Calculated properties

At the r2SCAN level, rhombohedral CaCdO₂ (R3̄m) shows an E_f of -2.25 eV atom⁻¹.

At the r2SCAN level, trigonal BaPb₂F₆ (P3̄m1) shows an E_f of -3.09 eV atom⁻¹.

According to r2SCAN, chalcopyrite ZnSiAs₂ (I4̄2d) has an E_f of -0.28 eV atom⁻¹. Measurements on ZnSiAs2 (I-42d) find a formation enthalpy of -92.9 kJ/mol.

According to r2SCAN, cubic NaInO₂ (Fd3̄m) has an E_f of -1.88 eV atom⁻¹.

According to r2SCAN, monoclinic NaZrO(PO₄) (C2/c) has an E_f of -2.94 eV atom⁻¹.

At the r²SCAN+rVV10 level, rhombohedral InTaF₆ (R3̄) shows an E_f of -3.14 eV atom⁻¹.

According to r²SCAN+rVV10, orthorhombic La₂NiIrSi₂ (Imm2) has an E_f of -0.86 eV atom⁻¹.

According to r²SCAN+rVV10, tetragonal ZnAl₂SiP₄ (I4̄2m) has an E_f of -0.56 eV atom⁻¹.